Calculated properties

* Si(110) surface with each topmost Si atom bonded to one H atom, etch step (*Si)(*SiH)2Si• + NF3(g) → (*Si)(*SiH)2SiF + NF2(g) (the dangling bond taking F from NF3), 1.25 nm² surface cell: r2SCAN+rVV10 zero-point energy term ΔZPE in the reaction barrier from the adsorbed state -0.05 eV, zero-point vibrational energy (ZPVE) contribution to the transition state energy relative to isolated reactants -0.04 eV, change in zero-point energy upon adsorption, before reaction 0.01 eV, ΔE_ZPE (separated reactants → separated products) -0.04 eV
* GaN(10-10) surface with one NH₂ on every surface Ga atom and one H on every surface N atom, etch step *Ga + *NH2 + HF(g) + H2O(g) → *Ga-F + H2O(g) + NH3(g) (HF turning NH2 into NH3, with H2O as the proton's relay), 0.99 nm² surface cell: r2SCAN+rVV10 zero-point correction to the activation barrier (from an intermediate) 0.02 eV, zero-point vibrational energy (ZPVE) contribution to the transition state energy relative to isolated reactants 0.27 eV, ZPE correction to the coadsorption energy of both molecules before reaction 0.17 eV, ΔE_ZPE (separated reactants → separated products) 0.03 eV
* (110)-oriented rutile TiO₂ whose fluorinated surface holds 5.2 terminal and 5.2 bridging F ligands per square nanometre, etch step *TiF + HF(g) → *TiF-F + H (on 1 O) (HF splitting its H-F bond), 1.15 nm² surface cell: r2SCAN+rVV10 (remark: sensitive to the slab's thickness; the surface is metastable, as it has a lower form) difference in zero-point energy between the transition state and the adsorbed state (TS minus adsorbed) -0.04 eV, ZPE correction to E_TS (referenced to separated reactants) 0.02 eV, ZPVE correction to the adsorption energy before reaction 0.06 eV, change in zero-point energy from the separated reactants to the product 0.15 eV
* F-terminated Ge(111) with one F per top-layer Ge atom, etch step Br2(g) → Br (on a further Ge) + Br (on the site's own Ge), with the surface's Ge-Ge and Ge-Ge (the named bond) parted (the first reaction of Br2 near the Ge-Ge back bond of (*Ge)2GeF2; once the site has reacted with 1 F2), 1.25 nm² surface cell: r2SCAN+rVV10 (remark: an adsorbed atom starts beneath the surface) difference in zero-point energy between the transition state and the adsorbed state (TS minus adsorbed) -0.02 eV, ZPE correction to E_TS (referenced to separated reactants) 0.00 eV, ZPVE correction to the adsorption energy before reaction 0.01 eV, change in zero-point energy from the separated reactants to the product 0.01 eV
* a-Si₂N₂O slab carrying 1.7 NH₂, 3.4 OH and 3.4 NH per nm² of surface, etch step (*NH)2(*O)Si(OH) + HF(g) → (*NH)2SiF(OH) + *OH (HF breaking the Si-O back bond, with a neighbouring group of the surface as the proton's relay), Si center, neighbors before reaction O (1.62 Å), O (1.66 Å), N (1.70 Å) and N (1.73 Å), scission of the 1.66 Å bond, 1.18 nm² cell: r2SCAN+rVV10 (remark: one patch of a glass that a learned potential made; one site of one small amorphous model; the saddle covers only a later part of the step; the surface is metastable, as it has a lower form) zero-point energy term ΔZPE in the reaction barrier from the adsorbed state -0.08 eV
* uncovered GaP (110) crystal face, etch step *PH2 + *PH → *P + PH3(g) (PH3 forming from PH2 and a neighbouring PH; once the site has reacted with 3 HBr), 1.25 nm² surface cell: r2SCAN+rVV10 (remark: the initial surface may have a lower form) zero-point correction to the activation barrier -0.14 eV
* α-cristobalite SiO2(101) with 4.9 single silanols per nm², reaction O-Sn(NMe2)3* + H2 → O-SnH(NMe2)2* + HNMe2 (co-reactant's ligand exchange; following O-H* + Sn(NMe2)4 → O-Sn(NMe2)3* + HNMe2; the grafted Sn is bonded to one O of the surface), 1.63 nm² cell: r2SCAN+rVV10 vibrational zero-point contribution to the energy barrier from the adsorbed state 0.02 eV, ZPE contribution to the barrier height measured from the separated reactants 0.09 eV, ZPE contribution to the adsorption energy of the intact reactant 0.08 eV, ZPE contribution to ΔE_rxn (separated products relative to separated reactants) 0.20 eV
* Si(001)-2×1 slab with Ge as its top layer and no other adsorbates, reaction SiHCl* → SiH* + Cl* (decomposition of an adsorbed fragment; the group's Cl moves to a surface Ge atom that is two bonds from its site) bridging the two atoms of one dimer (Ge and Ge), 2.36 nm² supercell: r2SCAN+rVV10 (remark: other bonds change too) zero-point correction to the activation barrier -0.03 eV, zero-point correction to the reaction energy -0.02 eV
* otherwise clean (110)-oriented AlAs surface, reaction Ga(C2H5)2* → GaC2H5* + H* + C2H4(g) (β-hydride elimination; the group's β H atom goes to a surface Al atom that is three or more bonds from its site) at two bonded surface atoms (Al-H and As-Ga(C2H5)2), 1.36 nm² surface cell: r2SCAN+rVV10 zero-point correction to the activation barrier -0.16 eV, ZPE contribution to the reaction energy, taken to the separated products -0.19 eV
* clean InN(000-1)-(2×2) surface with In adatoms, reaction GaCl3(g) → GaCl2* + Cl* (dissociative adsorption; GaCl2 goes to the In adatom and Cl to the N rest atom) at an adatom and the nearest rest atom (bare In and bare N), 1.30 nm² surface cell: r2SCAN+rVV10 ZPE shift of the forward reaction barrier, from the adsorbed state -0.04 eV, zero-point vibrational energy (ZPVE) correction to the TS energy, relative to the separated reactants -0.01 eV, change in zero-point energy on adsorption, before reaction 0.03 eV, zero-point correction to ΔE_rxn, from the separated reactants to the product 0.02 eV
* bare Ta(110), reaction BCl3 → BCl2* + Cl* (dissociative adsorption), 1.23 nm² cell: r2SCAN+rVV10 ZPE shift of the forward reaction barrier, from the adsorbed state -0.02 eV, zero-point vibrational energy (ZPVE) correction to the TS energy, relative to the separated reactants -0.03 eV, change in zero-point energy on adsorption, before reaction -0.01 eV, zero-point correction to ΔE_rxn, from the separated reactants to the product -0.03 eV
* bare (110)-oriented rutile GeO₂ surface, etch step *Ge + *OH + HBr(g) → *Ge-Br + H2O(g) (HBr turning OH into H2O; once the site has reacted with 1 HBr), 1.07 nm² surface cell: r2SCAN+rVV10 (remark: sensitive to the slab's thickness) zero-point energy term ΔZPE in the reaction barrier from the adsorbed state -0.04 eV, zero-point vibrational energy (ZPVE) contribution to the transition state energy relative to isolated reactants 0.01 eV, change in zero-point energy upon adsorption, before reaction 0.05 eV, ΔE_ZPE (separated reactants → separated products) 0.03 eV